Simulation summary

transition-state theory on optB88-vdW//r2SCAN+rVV10 gives MoO2Cl2 adsorbed on a full inhibitor layer of butanethiol (bound by BuSH → C4H9S* + ½ H2; 6.1 per nm²), less one molecule per cell, on clean copper (111) surface (1.48 nm² surface unit cell) (remark: not checked against measurements; the inhibitors move aside, over an unknown barrier; with estimated vibrations) an Arrhenius parameter E_a of molecular desorption at 400 °C of 0.82 eV, a base-10 logarithm of the rate constant for desorption of the intact molecule in s⁻¹ at 250 °C of 8.7, a base-10 logarithm of the rate constant for desorption of the intact molecule in s⁻¹ at 400 °C of 10.5 and a base-10 logarithm of the rate constant for desorption of the intact molecule in s⁻¹ at 550 °C of 11.6.
transition-state theory on r2SCAN+rVV10 gives bis(cyclopentadienyl)ruthenium adsorbed on a full inhibitor layer of pyridine (bound by pyridine → pyridine*; 2.5 per nm²), less one molecule per cell, on bare Ru(0001) (1.57 nm² cell) (remark: not checked against measurements; with estimated vibrations) an Arrhenius parameter E_a of molecular desorption at 250 °C of 0.90 eV, a log10 of the attempt frequency for molecular desorption in s⁻¹ at 250 °C of 17.3, a base-10 logarithm of the rate constant for desorption of the intact molecule in s⁻¹ at 150 °C of 6.5, a base-10 logarithm of the rate constant for desorption of the intact molecule in s⁻¹ at 250 °C of 8.6 and a base-10 logarithm of the rate constant for desorption of the intact molecule in s⁻¹ at 350 °C of 10.0.
transition-state theory on HSE06-D3(BJ)//r2SCAN+rVV10 predicts that Mo(CO)6 adsorbed on a full inhibitor layer of butylamine (bound by BuNH2 + OH* → C4H10N* + H2O; 3.6 per nm²) on amorphous Al2O3 with 7.2 OH per nm² (1.11 nm² cell) (remark: not checked against measurements; one patch of a glass that a learned potential made; the slab has a lower form; with estimated vibrations) has an Arrhenius parameter E_a of molecular desorption at 250 °C of 0.38 eV, a base-10 logarithm of the rate constant for desorption of the intact molecule in s⁻¹ at 150 °C of 11.9 and a base-10 logarithm of the rate constant for desorption of the intact molecule in s⁻¹ at 250 °C of 12.7.
transition-state theory on HSE06-D3(BJ)//r2SCAN+rVV10 gives MoCl5 adsorbed on a full inhibitor layer of acetic acid (bound by AcOH + OH* → C2H3O2* + H2O; 6.7 per nm²), less one molecule per cell, on amorphous HfO2 with 6.7 OH per nm² (1.19 nm² cell) (remark: not checked against measurements; one patch of a glass that a learned potential made; with estimated vibrations) an Arrhenius parameter E_a of molecular desorption at 400 °C of 1.45 eV, a base-10 logarithm of the rate constant for desorption of the intact molecule in s⁻¹ at 250 °C of 5.1, a base-10 logarithm of the rate constant for desorption of the intact molecule in s⁻¹ at 400 °C of 8.2 and a base-10 logarithm of the rate constant for desorption of the intact molecule in s⁻¹ at 550 °C of 10.2.
transition-state theory on optB88-vdW//r2SCAN+rVV10 predicts that H2 adsorbed on a full inhibitor layer of CF3COOH (bound by CF3COOH + NH2* → C2O2F3* + NH3; 3.4 per nm²) on amorphous Si3N4 with 4.3 NH2 and 4.3 NH per 100 Å² of surface (1.16 nm² surface unit cell) (remark: r2SCAN+rVV10 missed its lab check on layers' densities and losses; one patch of a glass that a learned potential made; the slab has a lower form) has an Arrhenius parameter E_a of molecular desorption at 250 °C of 0.06 eV, a base-10 logarithm of the rate constant for desorption of the intact molecule in s⁻¹ at 150 °C of 11.8, a base-10 logarithm of the rate constant for desorption of the intact molecule in s⁻¹ at 250 °C of 12.0, a base-10 logarithm of the rate constant for desorption of the intact molecule in s⁻¹ at 350 °C of 12.1 and a base-10 logarithm of the rate constant for desorption of the intact molecule in s⁻¹ at 450 °C of 12.1.
transition-state theory on rev-vdW-DF2//r2SCAN+rVV10 gives (dimethylamino)trimethylsilane adsorbed on amorphous SiO2 surface with an OH density of 4.1 nm⁻² (1.45 nm² surface unit cell) (remark: not checked against measurements; one patch of a glass that a learned potential made; the slab has a lower form) an Arrhenius parameter E_a of molecular desorption at 250 °C of 0.98 eV, a base-10 logarithm of the rate constant for desorption of the intact molecule in s⁻¹ at 150 °C of 6.8, a base-10 logarithm of the rate constant for desorption of the intact molecule in s⁻¹ at 250 °C of 9.0, a base-10 logarithm of the rate constant for desorption of the intact molecule in s⁻¹ at 350 °C of 10.5 and a base-10 logarithm of the rate constant for desorption of the intact molecule in s⁻¹ at 450 °C of 11.6.
transition-state theory on ωB97M-V//r2SCAN+rVV10 predicts that aniline adsorbed on OH-terminated a-WO3 (4.1 OH/nm²) as a model for tungsten native oxide (1.46 nm² surface unit cell) (remark: not checked against measurements; one patch of a glass that a learned potential made) has an Arrhenius parameter E_a of molecular desorption at 250 °C of 0.97 eV, a base-10 logarithm of the rate constant for desorption of the intact molecule in s⁻¹ at 150 °C of 6.1, a base-10 logarithm of the rate constant for desorption of the intact molecule in s⁻¹ at 250 °C of 8.4, a base-10 logarithm of the rate constant for desorption of the intact molecule in s⁻¹ at 350 °C of 9.8 and a base-10 logarithm of the rate constant for desorption of the intact molecule in s⁻¹ at 450 °C of 10.9.
transition-state theory on optB88-vdW//r2SCAN+rVV10 gives tetrakis(dimethylamido)hafnium adsorbed on a full inhibitor layer of butanal (bound by butanal + H* → C4H9O*; 3.0 per nm²) on hydroxylated (-111) surface of monoclinic ZrO2, with 4.5 bridging OH groups per nm² (1.33 nm² surface unit cell) (remark: not checked against measurements; with estimated vibrations) an Arrhenius parameter E_a of molecular desorption at 250 °C of 0.93 eV, a base-10 logarithm of the rate constant for desorption of the intact molecule in s⁻¹ at 150 °C of 8.0, a base-10 logarithm of the rate constant for desorption of the intact molecule in s⁻¹ at 250 °C of 10.2 and a base-10 logarithm of the rate constant for desorption of the intact molecule in s⁻¹ at 350 °C of 11.6.
transition-state theory on ωB97M-V//r2SCAN+rVV10 gives tricarbonyl(trimethylenemethane)ruthenium adsorbed on a full inhibitor layer of (dimethylamino)trimethylsilane (bound by SiMe3(NMe2) + H* → SiC3H9* + C2H7N; 2.5 per nm²), less one molecule per cell, on amorphous Si2N2O (1.7 NH2/nm², 3.4 OH/nm², 3.4 NH/nm²) (1.18 nm² surface unit cell) (remark: not checked against measurements; one patch of a glass that a learned potential made; the slab has a lower form; with estimated vibrations) an Arrhenius parameter E_a of molecular desorption at 250 °C of 0.58 eV, a base-10 logarithm of the rate constant for desorption of the intact molecule in s⁻¹ at 150 °C of 10.6, a base-10 logarithm of the rate constant for desorption of the intact molecule in s⁻¹ at 250 °C of 12.0 and a base-10 logarithm of the rate constant for desorption of the intact molecule in s⁻¹ at 350 °C of 12.9.
transition-state theory on optB88-vdW//r2SCAN+rVV10 predicts that tris(acetylacetonato)ruthenium adsorbed on amorphous Ta2O5 surface with an OH density of 4.7 nm⁻² (1.27 nm² surface unit cell) (remark: not checked against measurements; crowded by its periodic images; one patch of a glass that a learned potential made; the slab has a lower form) has an Arrhenius parameter E_a of molecular desorption at 250 °C of 2.03 eV, a base-10 logarithm of the rate constant for desorption of the intact molecule in s⁻¹ at 150 °C of -2.5, a base-10 logarithm of the rate constant for desorption of the intact molecule in s⁻¹ at 250 °C of 2.1, a base-10 logarithm of the rate constant for desorption of the intact molecule in s⁻¹ at 350 °C of 5.2 and a base-10 logarithm of the rate constant for desorption of the intact molecule in s⁻¹ at 450 °C of 7.5.
transition-state theory on optB88-vdW//r2SCAN+rVV10 predicts that trimethylaluminium adsorbed on TiN(111), with a full layer of O in the places of the next N, and H on one O in three (0.93 nm² cell) (remark: not checked against measurements) has an Arrhenius parameter E_a of molecular desorption at 250 °C of 1.51 eV, a base-10 logarithm of the rate constant for desorption of the intact molecule in s⁻¹ at 150 °C of 1.3, a base-10 logarithm of the rate constant for desorption of the intact molecule in s⁻¹ at 250 °C of 4.7, a base-10 logarithm of the rate constant for desorption of the intact molecule in s⁻¹ at 350 °C of 7.1 and a base-10 logarithm of the rate constant for desorption of the intact molecule in s⁻¹ at 450 °C of 8.7.
transition-state theory on rev-vdW-DF2//r2SCAN+rVV10 predicts that tetraisopropoxohafnium adsorbed on a full inhibitor layer of bis(dimethylamino)dimethylsilane (bound by SiMe2(NMe2)2 → SiC4H12N* + C2H6N*; 1.3 per nm²), less one molecule per cell, on bare W(110) (1.48 nm² cell) (remark: not checked against measurements; with estimated vibrations) has an Arrhenius parameter E_a of molecular desorption at 250 °C of 2.46 eV, a base-10 logarithm of the rate constant for desorption of the intact molecule in s⁻¹ at 150 °C of -6.7, a base-10 logarithm of the rate constant for desorption of the intact molecule in s⁻¹ at 250 °C of -1.1 and a base-10 logarithm of the rate constant for desorption of the intact molecule in s⁻¹ at 350 °C of 2.7.
transition-state theory on optB88-vdW//r2SCAN+rVV10 gives MoO2Cl2 adsorbed on a full inhibitor layer of trimethoxy(phenyl)silane (bound by SiPh(OMe)3 → SiC9H13O3* + ½ H2; 1.3 per nm²) on clean molybdenum (110) surface (1.54 nm² surface unit cell) (remark: not checked against measurements; with estimated vibrations) an Arrhenius parameter E_a of molecular desorption at 400 °C of 4.23 eV, a base-10 logarithm of the rate constant for desorption of the intact molecule in s⁻¹ at 250 °C of -22.6, a base-10 logarithm of the rate constant for desorption of the intact molecule in s⁻¹ at 400 °C of -13.5 and a base-10 logarithm of the rate constant for desorption of the intact molecule in s⁻¹ at 550 °C of -7.7.
transition-state theory on r2SCAN+rVV10 gives MoCl5 adsorbed on a full inhibitor layer of bis(dimethylamino)dimethylsilane (bound by SiMe2(NMe2)2 + H* → SiC4H12N* + C2H7N; 1.9 per nm²) on Ru(0001) surface covered by disordered RuO2 with 3.8 OH/nm² (Ru native-oxide model) (1.57 nm² surface unit cell) (remark: not checked against measurements; one patch of a glass that a learned potential made; the adsorbed precursor is ionized, so this holds only at about one per cell; with estimated vibrations) an Arrhenius parameter E_a of molecular desorption at 400 °C of 0.84 eV, a log10 of the attempt frequency for molecular desorption in s⁻¹ at 400 °C of 16.8, a base-10 logarithm of the rate constant for desorption of the intact molecule in s⁻¹ at 250 °C of 8.7, a base-10 logarithm of the rate constant for desorption of the intact molecule in s⁻¹ at 400 °C of 10.5 and a base-10 logarithm of the rate constant for desorption of the intact molecule in s⁻¹ at 550 °C of 11.7.
transition-state theory on HSE06-D3(BJ)//r2SCAN+rVV10 predicts that bis(ethylcyclopentadienyl)ruthenium adsorbed on a full inhibitor layer of 3-hexyne (bound by hexyne + H* → C6H11*; 2.7 per nm²), less one molecule per cell, on amorphous TiO2 with 4.1 OH per nm² (1.46 nm² cell) (remark: not checked against measurements; one patch of a glass that a learned potential made; with estimated vibrations) has an Arrhenius parameter E_a of molecular desorption at 250 °C of 1.06 eV, a base-10 logarithm of the rate constant for desorption of the intact molecule in s⁻¹ at 150 °C of 5.6, a base-10 logarithm of the rate constant for desorption of the intact molecule in s⁻¹ at 250 °C of 8.0 and a base-10 logarithm of the rate constant for desorption of the intact molecule in s⁻¹ at 350 °C of 9.6.
transition-state theory on HSE06-D3(BJ)//r2SCAN+rVV10 gives butanethiol adsorbed on AlN(0001) with a mixed 3:1 NH2:NH3 termination, one group on every top Al atom (1.00 nm² surface unit cell) (remark: not checked against measurements; the polar slab has an unscreened field) an Arrhenius parameter E_a of molecular desorption at 250 °C of 0.46 eV, a base-10 logarithm of the rate constant for desorption of the intact molecule in s⁻¹ at 150 °C of 11.5 and a base-10 logarithm of the rate constant for desorption of the intact molecule in s⁻¹ at 250 °C of 12.6.